[RPBE on r²SCAN geometries] VN in P-6m2, no. 187, point defect Na_{V}, element-rich limits at μi = μi(pure element) or where a vacancy formation energy reaches zero, other compounds neglected (remark: not checked against measurements; a structure wasn't relaxed in its final electronic state): solution energy (V-rich, Na from bulk Na) = 5.14 eV, solution energy (N-rich, Na from bulk Na) = 3.19 eV
[harmonic transition-state theory on rev-vdW-DF2] *CH3OH → *CH3O + *H on N(CH3)2*-precovered Mo(110), 4.5 N(CH3)2* nm⁻², A = 1.12 nm² (remark: this method missed its lab check on clean surfaces' barriers; the layer rearranges into a higher form than its reference, and a lower one may exist): log10 of the forward rate constant in s⁻¹ (200 °C) = 10.8, log10 of the forward rate constant in s⁻¹ (300 °C) = 10.9, log10 of the forward rate constant in s⁻¹ (400 °C) = 11.1, log10 of the backward rate constant in s⁻¹ (300 °C, per site at unit coverages) = -2.8
[one-shot HSE06 on r²SCAN+rVV10 orbitals and geometries] isolated slab with 8 metal-atom layers built from bulk P42/nmc HfO2 in the (001) orientation, both surfaces with 2 × (2 F in place of one O) per 25 Å² cell each, indexed to a 3.6 Å × 3.6 Å × 5.2 Å cell (remark: not checked against measurements; it may have no barrier to the lower form; only metastable; the k-mesh can miss a band edge): electron affinity (from the bulk band edge, mean of both faces) = 3.14 eV
[binary-encounter-Bethe (BEB) theory on Hartree-Fock orbitals with an ωB97M-V threshold] gaseous InMe(nPr), name: methyl(propyl)indium (remark: this method missed its lab check): peak total electron-impact ionization cross section = 15.8 Å²
[r²SCAN+rVV10//rev-vdW-DF2] solid Lu(C13H32N3Si2)(hmds)2 (C13H32N3Si2 has SMILES CC(C)N=C([N-]C(C)C)N([Si](C)(C)C)[Si](C)(C)C), hypothetical molecular crystal built by substitution into the Ce analogue's structure, P21/c, 4 f.u. per primitive cell (remark: the same calculation in rev-vdW-DF2 missed its lab check on differences between like compounds): static sublimation energy (no vibrations) = 163.1 kJ/mol, sublimation enthalpy at 298 K (estimated as the static energy minus 2RT) = 158.2 kJ/mol
[r2SCAN] diffusion of the pair of substitutional W and a vacancy on Si sites in bulk MnP-type NiSi (remark: not checked against measurements): migration barrier = 1.25 eV
[rev-vdW-DF2] alpha-cristobalite SiO2 (101) surface carrying 4.9 × 10¹⁴ single silanols/cm², band of the Si-O stretch of OH bonded to Hf and Si (one mode per cell) at the reacting site after the step O-HfI3* + H → O-HfI2* + HI (earlier: HfI4 binds at O-H and loses I as HI), simulation cell of 1.6 nm² (remark: such values missed their lab check in r2SCAN+rVV10; the product may have lower forms; less sure, as it couples to atoms that were held): harmonic wavenumber = 771 cm-1
[r2SCAN] Hf segregated at the Σ5 (210)[001] symmetric tilt grain boundary in fcc Cu, substituted for the most compressed Cu atom, one solute atom per 0.86 nm² of grain boundary (remark: this method missed its lab check): segregation energy from a substitutional site in bulk Cu (negative if bound) = 0.03 eV
[B3LYP-D4/C-PCM] TS2 for aqueous cleavage of the Ge-O bond of Ge(OGeH3)(OH)2-OGeH3 (GeO2 cluster model) by H2O2 with its O-O bond intact, 3 further explicit waters, etchant at 1 mol/L, associative path; at this point: H transfer: Ge-O distance (bond to the leaving group) = 1.916 Å, magnitude of the imaginary frequency = 375 cm-1
[transition-state theory with Eckart tunneling on PBE0-D3(BJ)//ωB97X-D3(BJ)] the gas-phase insertion TiCpCl3 + SiF2 → Ti(SiClF2)CpCl2 (remark: the same calculation in ωB97M-V missed its lab check on rates; overstated, as the saddle lies below the reactants; may be far slower at low pressure): log10 of the rate constant in cm³ molecule⁻¹ s⁻¹ (100 °C, high-pressure limit) = -14.8, log10 of the rate constant in cm³ molecule⁻¹ s⁻¹ (200 °C, high-pressure limit) = -15.0, log10 of the rate constant in cm³ molecule⁻¹ s⁻¹ (300 °C, high-pressure limit) = -15.1, log10 of the rate constant in cm³ molecule⁻¹ s⁻¹ (400 °C, high-pressure limit) = -15.1
[HISS] Si dangling bond back-bonded to two Si and one O near the HfSiO4/Si(001) interface, 0.6 Å into the Si from interface 2, the lower (001) face of Si against HfSiO4, total charge 0, reaction: Si-Cl + H2O → Si-OH + HCl (remark: one path at one site in one model; the molecule starts bonded to another atom; not checked against measurements): reaction energy (final less initial state) = 1.43 eV
[HSE06 ΔSCF on r²SCAN+rVV10 geometries] Si(100)-2×1 surface saturated with H–Si–Si–OH dimers, all oriented the same way within a row, C atom (in a molecule with no bond to the surface; bonded to H, C and N; C-C 1.37 Å, C-N 1.38 Å) of intact adsorbed imidazole, adsorbed at an areal density of 0.85/nm² (remark: the surface is metastable, as it has a lower form): core-level C 1s binding energy (from the vacuum level of the adsorbate-free surface, calibrated to one measured line) = 290.73 eV
[rev-vdW-DF2 on r²SCAN+rVV10 geometries] Si52N56H16 model of Si-rich a-SiN:H with 13% hydrogen content, one He atom, most favorable site in one cell, center to nearest glass atom 2.52 Å before insertion, shortest contact after insertion 2.56 Å for He–H (remark: not checked against measurements; the glass is a bond-switching model): solution energy (from the free gas, negative if bound) = -0.03 eV
[optB88-vdW//rev-vdW-DF2] Al(CH3)2BrCl adsorbed on Al-terminated D023-ZrAl3(110) (remark: the same calculation in rev-vdW-DF2 missed its lab check): formation energy (against Al(s), HBr(g), CH4(g), HCl(g) and H2(g)) = -3.15 eV
[r²SCAN+rVV10] CaMgSi2O6 (amorphous), reaction Si-O + HF → Si-F + H-O of one molecule with one Si-O bond, at the saddle point for breaking a typical 1.65 Å bond between the Si under attack (4 O neighbors) and the leaving O (2 Si neighbors, bond angle 121°) (remark: a learned potential made the glass; other bonds change too): distance from the attacked Si to the leaving O = 1.83 Å, distance from the attacked Si to the molecule's F = 2.02 Å, distance from the molecule's F to the transferred H = 1.68 Å, distance from the leaving O to the transferred H = 0.98 Å
[r²SCAN+rVV10 with HSE06 band edges] 2H-MoSe2, point defect Sc_{Mo} (remark: this method missed its lab check): highest stable charge = 0.00 e